Q: What does optB88-vdW//rev-vdW-DF2 give for the reaction TiCpCl3(g) + 7/2 SiH3CH3(g) → TiSi2(s) + 3/2 SiCl2(g) + 17/4 C2H2(g) + 35/4 H2(g) (remark: this method missed its lab check, putting depositions too far uphill)?
A: The electronic reaction energy is 15.01 eV, the reaction free energy with each gas at 1 bar (200 °C) is 7.60 eV, the reaction free energy with each gas at 1 bar (300 °C) is 6.31 eV and the reaction free energy with each gas at 1 bar (400 °C) is 5.01 eV.

Task: estimate the r2SCAN+rVV10//rev-vdW-DF2 result for the reaction Ni(EtCp)2(g) + 28 O3(g) → Ni(s) + 14 CO2(g) + 9 H2(g) + 28 O2(g) (remark: this method missed its lab check, putting depositions too far uphill).
Answer: electronic reaction energy -104.17 eV, reaction free energy with each gas at 1 bar (200 °C) -119.35 eV, reaction free energy with each gas at 1 bar (300 °C) -122.29 eV and reaction free energy with each gas at 1 bar (400 °C) -125.19 eV

Task: estimate the optB88-vdW//rev-vdW-DF2 result for the reaction Ir(acac)(CO)2(g) + 3/2 N2H4(g) → Ir(s) + 3 HCN(g) + 4 CO(g) + 5 H2(g) (acac: acetylacetonate) (remark: this method missed its lab check, putting depositions too far uphill).
Answer: electronic reaction energy 7.68 eV, reaction free energy with each gas at 1 bar (200 °C) -0.24 eV, reaction free energy with each gas at 1 bar (300 °C) -1.57 eV and reaction free energy with each gas at 1 bar (400 °C) -2.91 eV

Q: What does rev-vdW-DF2 give for the reaction RhCp(CO)2(g) + 11/12 O3(g) → Rh(s) + 3/4 CpH(g) + 5/4 CO2(g) + 2 CO(g) + 1/4 H2O(g) (remark: this method missed its lab check, putting depositions too far uphill)?
A: The electronic reaction energy is -5.55 eV, the reaction free energy with each gas at 1 bar (200 °C) is -7.16 eV, the reaction free energy with each gas at 1 bar (300 °C) is -7.48 eV and the reaction free energy with each gas at 1 bar (400 °C) is -7.80 eV.

Task: estimate the rev-vdW-DF2 result for the reaction W((CH3)3CN)2(N(CH3)2)2(g) + 12 HCOOH(g) → W(s) + 24 CO(g) + 27 H2(g) + 2 N2(g) (remark: this method missed its lab check, putting depositions too far uphill).
Answer: electronic reaction energy 35.69 eV, reaction free energy with each gas at 1 bar (200 °C) 2.95 eV, reaction free energy with each gas at 1 bar (300 °C) -2.46 eV and reaction free energy with each gas at 1 bar (400 °C) -7.91 eV

Q: What does rev-vdW-DF2 give for the reaction Ru(EtCp)(dmpd)(g) + 29/3 O3(g) → Ru(s) + 14 CO2(g) + 9 H2(g) + H2O(g) (dmpd: 2,4-dimethylpentadienyl) (remark: this method missed its lab check, putting depositions too far uphill)?
A: The electronic reaction energy is -69.39 eV, the reaction free energy with each gas at 1 bar (200 °C) is -78.68 eV, the reaction free energy with each gas at 1 bar (300 °C) is -80.37 eV and the reaction free energy with each gas at 1 bar (400 °C) is -82.07 eV.

Task: estimate the rev-vdW-DF2 result for the reaction CoH(PF$_{3}$)$_{4}$(g) + 2 SiH$_{3}$N(CH$_{3}$)$_{2}$(g) → CoSi$_{2}$(s) + 4 PF$_{3}$(g) + 2 CH$_{3}$NCH$_{2}$(g) + 9/2 H$_{2}$(g) (remark: this method missed its lab check, putting depositions too far uphill).
Answer: electronic reaction energy 3.27 eV, reaction free energy with each gas at 1 bar (200 °C) -2.37 eV, reaction free energy with each gas at 1 bar (300 °C) -3.38 eV and reaction free energy with each gas at 1 bar (400 °C) -4.40 eV

Task: estimate the RPBE//rev-vdW-DF2 result for the reaction Mo(C6H6)2(g) + 4 SiH3Cl(g) → MoSi2(s) + C6H6(g) + 2 SiCl2(g) + 3 C2H2(g) + 6 H2(g) (remark: this method missed its lab check, putting depositions too far uphill).
Answer: electronic reaction energy 5.95 eV, reaction free energy with each gas at 1 bar (200 °C) 0.77 eV, reaction free energy with each gas at 1 bar (300 °C) -0.20 eV and reaction free energy with each gas at 1 bar (400 °C) -1.17 eV

Q: What does RPBE//rev-vdW-DF2 give for the reaction Mo(PhMe)2(g) + 20 CH3CH(CH3)OH(g) → Mo(s) + 20 CH3C(CH3)O(g) + 14 CH4(g) (remark: this method missed its lab check, putting depositions too far uphill)?
A: The electronic reaction energy is -5.43 eV, the reaction free energy with each gas at 1 bar (200 °C) is -18.20 eV, the reaction free energy with each gas at 1 bar (300 °C) is -20.46 eV and the reaction free energy with each gas at 1 bar (400 °C) is -22.70 eV.

Task: estimate the optB88-vdW//rev-vdW-DF2 result for the reaction Co(acac)2(g) + 9/5 SiH4(g) → Co(s) + 9/5 SiH3OC(CH3)(CHC(CH3)(O))(g) + 1/5 CO2(g) + 4/5 CH4(g) (acac: acetylacetonate) (remark: this method missed its lab check, putting depositions too far uphill).
Answer: electronic reaction energy -1.59 eV, reaction free energy with each gas at 1 bar (200 °C) -1.61 eV, reaction free energy with each gas at 1 bar (300 °C) -1.65 eV and reaction free energy with each gas at 1 bar (400 °C) -1.69 eV

Task: estimate the r2SCAN+rVV10//rev-vdW-DF2 result for the reaction 1/2 ZrSi2(s) + SiH2Cl2(g) → 2 Si(s) + 1/2 ZrCl4(g) + H2(g) (remark: this method missed its lab check, putting depositions too far uphill).
Answer: electronic reaction energy -0.39 eV, reaction free energy with each gas at 1 bar (200 °C) -0.64 eV, reaction free energy with each gas at 1 bar (300 °C) -0.68 eV and reaction free energy with each gas at 1 bar (400 °C) -0.73 eV

Q: What does RPBE//rev-vdW-DF2 give for the reaction Ni(dmap)2(g) + 2 SiH4(g) → NiSi2(s) + Hdmap(g) + CH3N(CH3)CH2C(CH3)O(g) + 4 H2(g) (Hdmap: 1-dimethylamino-2-propanol, dmap: 1-dimethylamino-2-propoxide) (remark: this method missed its lab check, putting depositions too far uphill)?
A: The electronic reaction energy is -1.53 eV, the reaction free energy with each gas at 1 bar (200 °C) is -3.83 eV, the reaction free energy with each gas at 1 bar (300 °C) is -4.26 eV and the reaction free energy with each gas at 1 bar (400 °C) is -4.71 eV.

Task: estimate the RPBE//rev-vdW-DF2 result for the reaction Pt(acac)2(g) + 2 Al(CH3)3(g) → Pt(s) + 2 Al(acac)(CH3)2(g) + 1/2 C2H4(g) + CH4(g) (acac: acetylacetonate) (remark: this method missed its lab check, putting depositions too far uphill).
Answer: electronic reaction energy -5.18 eV, reaction free energy with each gas at 1 bar (200 °C) -5.20 eV, reaction free energy with each gas at 1 bar (300 °C) -5.21 eV and reaction free energy with each gas at 1 bar (400 °C) -5.22 eV

Q: What does rev-vdW-DF2 give for the reaction Ni(acac)2(g) + SiH4(g) → NiSi(s) + 2 Hacac(g) + H2(g) (Hacac: acetylacetone (enol), acac: acetylacetonate) (remark: this method missed its lab check, putting depositions too far uphill)?
A: The electronic reaction energy is -1.76 eV, the reaction free energy with each gas at 1 bar (200 °C) is -2.44 eV, the reaction free energy with each gas at 1 bar (300 °C) is -2.59 eV and the reaction free energy with each gas at 1 bar (400 °C) is -2.74 eV.